Calculated properties

1. Si (Fd-3m), ordered alloy formed by replacing 1 out of every 16 Si atoms with N, neutral Si15N cell of symmetry R3m: DFT-PBEsol lattice constant a_avg expressed for the parent unit cell 5.332 angstrom, average cell angle ⟨α⟩ in the parent-cell basis 88.73 degrees, mean host-cell angle β 88.73 degrees, mean interaxial angle γ of the host cell 88.73 degrees